Task: estimate the HSE result for monoclinic NaBiZr2O6 in C2/m.
Answer: mean distance from the Zr site to its 5 nearest neighbours 2.052 Å